DFT results

r2SCAN meta-GGA gives Ca9Fe2N8 in C2/m a density ρ of 2.98 g/cm^3, an E_hull (compound itself excluded from the hull) of 63 meV atom⁻¹ and an E_coh per atom of 4.38 eV atom⁻¹.

r2SCAN+rVV10 gives AlV3O9 in C2/c a density ρ of 2.90 g/cm^3, an E_hull (compound itself excluded from the hull) of 25 meV atom⁻¹ and an E_coh per atom of 6.06 eV atom⁻¹.